- Ru at the coincidence interface of Cu(111) with Si-terminated 3C-SiC(111), most stable site, one solute atom per 0.72 nm², matched at 13:9 surface cells, rotated by 13.9°, SiC strained by -1.4% and -1.4%: r²SCAN (remark: an idealized interface, with no sites tried inside the SiC) nearest C neighbour distance from the Ru solute 2.33 Å, nearest Si neighbour distance from the Ru solute 2.44 Å, nearest Cu neighbour distance from the Ru solute 2.58 Å, atoms-in-molecules (AIM) charge of the Ru solute atom -0.37 e, Hirshfeld spin moment of the Ru solute 0.00 Bohr magnetons, Voronoi volume of the Ru solute 12.5 Å^3